First-principles data

amorphous HfO2-Al2O3-SiO2 (molar ratio 56.8:23.5:19.8) | r2SCAN+rVV10 (remark: a learned potential made the glass; this method failed its lab check; its conductivities tend to be low) | Allen–Feldman thermal conductivity κ_AF at T = 100 K: 0.360 W/m·K | Allen–Feldman thermal conductivity κ_AF at T = 150 K: 0.527 W/m·K | Allen–Feldman thermal conductivity κ_AF at T = 200 K: 0.658 W/m·K | Allen–Feldman thermal conductivity κ_AF at T = 250 K: 0.756 W/m·K | Allen–Feldman thermal conductivity κ_AF at T = 400 K: 0.922 W/m·K | Allen–Feldman thermal conductivity κ_AF at T = 500 K: 0.976 W/m·K
amorphous Si0.77Y0.18B0.05O0.88N0.67 | r2SCAN+rVV10 (remark: a learned potential made the glass) | Cahill–Pohl κ_min at 300 K: 1.2 W/m·K | high-temperature minimum thermal conductivity (Cahill model): 1.5 W/m·K | compressional wave velocity: 6.91 km s⁻¹ | transverse speed of sound: 3.96 km s⁻¹